{"compound": "one Re adatom on Si(111):Cl (one Cl on each surface Si)", "method": "r2SCAN+rVV10", "nearest-neighbor Si distance at the lowest-energy site [Å]": 2.40, "adatom height at the lowest-energy site, relative to the outermost atom of the clean surface [Å]": -1.43, "Bader charge q in the most favorable site [e]": -0.07, "adatom spin moment magnitude (Hirshfeld) at the preferred adsorption site [Bohr magnetons]": 0.20}